Q: What does r2SCAN give for RhTi2Se4 [C2/m]?
A: The spectral extent of optical hyperbolicity is 0.00 eV and the average imaginary part of the interband relative permittivity (800–2500 nm) is 30.

Q: What does r2SCAN give for hexagonal MgAuZn [P6_3/mmc]?
A: The spectral extent of optical hyperbolicity is 0.00 eV and the average imaginary part of the interband relative permittivity (800–2500 nm) is 43.